Computed values

HSE06 run on Cu2Ga3 in P-3m1 finished: volume = 15.4 Å³/atom
PBEsol run on VTiCN in R3m finished: e-ph resistivity at 300 K (I ∥ ab) = 27.29 uOhm cm, phonon contribution to the c-axis resistivity at 300 K = 39.09 uOhm cm, dimensionless electron–phonon coupling λ_el-ph = 0.629, mean free path of electrons at 300 K = 3.259 nm
PBEsol run on BaCaMo2O8 in I-4 finished: G_Hill = 27.59 GPa, Young's modulus (Voigt–Reuss–Hill average) = 73.15 GPa, highest Gamma-point phonon wavenumber of the calculated cell = 885.1 cm⁻¹, alloy formation enthalpy from the I41/a parent compounds CaMoO4 and BaMoO4 = 29.81 meV/atom, polycrystalline Poisson's ratio ν (Hill average) = 0.326, polycrystalline longitudinal sound velocity = 4.759 km s⁻¹
LDA run on Ga2SiSe in I-42d (remark: doubtful) finished: electron band mass = 0.07 m0